titanium oxide (TiO2) (Fd-3m); PBEsol; E − E(P3121): -8.32 meV atom⁻¹
Cs2Rb2PCl (R-3m); r2SCAN; calculated E_gap: 0.2 eV